Computed values

When interstitial O (Oᵢ) in A-type La₂O₃ (defect charge -1, spin quantum number 1/2, local symmetry approx. C2h) is calculated with HSE06 (remark: this charge is never the stable one), the total net spin on lanthanum atoms is -0.01 electrons and the total net spin on oxygen atoms is 1.01 electrons.